Compound & Symmetry & Theory & Remark & Result \\
\hline
P-3m1 PtSe2(0001) on Fm-3m Cu(110), fit 3 & - & r2SCAN+rVV10 & - & interfacial work of separation 1.29 J/m2; shortest interatomic distance across the interface 2.30 Å; ΔΦ (film relative to the substrate) 0.422 eV \\
TaN on top of Si (110) & - & r2SCAN with HSE06 band edges & this method failed a lab check: a barrier's change between two nitrides or other such compounds on Si or Ge & n-SBH 0.315 eV; p-SBH 0.803 eV \\
Rh2Ir & Cmcm & r2SCAN & - & modulus of rigidity 187 GPa; elastic modulus 467 GPa \\
cubic LaPd3 (110) deposited on cubic C (110) & - & r2SCAN+rVV10 with HSE06 band edges & this method failed a lab check: a barrier's change between two metals on one substrate & n-SBH 3.96 eV; p-SBH 1.35 eV \\
Sb (0001)/V-terminated V2AlC (0001) stack & - & r2SCAN+rVV10 & - & interfacial work of separation 2.02 J/m2; Wad (capped at 2γ_metal) 0.601 J/m2; angle of contact 0 deg; interfacial distance 2.30 Å \\
rhombohedral SrSn2As2 (0001) deposited on cubic BaZrO3 (100) & - & r2SCAN+rVV10 & - & shortest interatomic distance across the interface 3.29 Å; interface dipole Δ 0.199 eV \\
monoclinic AsSe2 & C2 & HSE06 & - & theoretical direct band gap 1.98 eV \\
single-layer phosphorene contacted by VN (100) & - & r2SCAN+rVV10 & - & ideal work of separation (unrelaxed) 0.823 J/m2; interlayer distance 2.86 Å; work function Φ of the contact 3.80 eV; ΔE_vac on adding the sheet 0.517 eV \\
rhombohedral Sb (0001) deposited on orthorhombic K2PtS2 (001) & - & r2SCAN+rVV10 & - & shortest interatomic distance across the interface 3.50 Å; interface dipole Δ 1.94 eV \\
HfO2 (100) [Pca2_1] deposited on cubic BN (100), coincidence cell 2 & - & r2SCAN+rVV10 & - & interfacial work of separation 4.80 J/m2; shortest interatomic distance across the interface 1.54 Å; interface dipole Δ -2.96 eV \\
cubic Cu (110) deposited on rhombohedral KBiS2 (10-14) & - & r2SCAN+rVV10 with HSE06 band edges & this method failed a lab check: a barrier's change between two metals on one substrate & n-SBH -0.298 eV; p-SBH 1.99 eV \\
rhombohedral Mo3Te4 (11-20) deposited on hexagonal MnAs (10-10) & - & r2SCAN+rVV10 & - & interfacial work of separation 0.467 J/m2; shortest interatomic distance across the interface 2.79 Å; ΔΦ (film relative to the substrate) 0.192 eV \\
Cr on top of Ga2AsSb (001) & - & r2SCAN with HSE06 band edges & this method failed a lab check: a barrier's change between two contacts on one III–V crystal; this method failed a lab check: a barrier's change between two nitrides or other such compounds on Si or Ge & n-SBH 0.151 eV; p-SBH 0.260 eV \\
interface of Si0.78125Ge0.21875 with Si0.1875Ge0.8125, pseudomorphic on Si0.78125Ge0.21875(001) & - & HSE06 with spin–orbit coupling & - & CBM of the second layer relative to the first layer 0.259 eV; VBM of the first layer relative to the second layer -0.619 eV; theoretical band gap Eg of the first layer 1.04 eV; theoretical band gap Eg of the second layer 0.678 eV \\
cubic Au (100) deposited on cubic NaI (100) & - & r2SCAN+rVV10 with HSE06 band edges & this method failed a lab check: a barrier's change between two metals on one substrate & n-SBH 2.49 eV; p-SBH 1.98 eV \\
cubic GaPtCa & P2_13 & r2SCAN & - & calculated density 7.25 g/cm3; ΔE vs. competing phases 97 meV/atom; cohesive energy 4.43 eV atom⁻¹; density of states at the Fermi level 0.37 per eV per atom \\
Pb on top of Ge (110) & - & r2SCAN & - & interfacial energy 0.650 J/m2 \\
tetragonal CuGaSe2 (110)/cubic GaP (110) interface & - & r2SCAN+rVV10 with HSE06 band edges & - & VBM of the film relative to the substrate 0.156 eV; CBM of the film relative to the substrate -0.693 eV \\
P-62m TaN(10-10) on P3121 AlAsO4(0001) & - & r2SCAN+rVV10 & this method failed a lab check: work of separation & interfacial work of separation 3.52 J/m2 \\
cubic Ag (110) deposited on tetragonal CdAs2 (100), coincidence cell 3 & - & r2SCAN+rVV10 & - & shortest interatomic distance across the interface 2.53 Å; interface dipole Δ 0.509 eV \\
GaTe/ZrNI heterobilayer & - & HSE06 with r2SCAN's spin-orbit shift & - & theoretical band gap Eg of the bottom layer 1.17 eV; theoretical band gap Eg of the top layer 2.11 eV \\
cubic ZrN (100) deposited on orthorhombic K2PtS2 (001) & - & r2SCAN+rVV10 & - & shortest interatomic distance across the interface 2.79 Å; interface dipole Δ 1.44 eV \\
hexagonal NbN (10-10) deposited on cubic KH (100) & - & r2SCAN+rVV10 & this method failed a lab check: work of separation & interfacial work of separation 0.416 J/m2 \\
Ti (0001)/TiAl-terminated Ti3AlC (001) stack & - & r2SCAN+rVV10 & - & interfacial work of separation 3.43 J/m2; Wad (capped at 2γ_metal) 3.43 J/m2; angle of contact 64.7 deg; interfacial distance 2.07 Å \\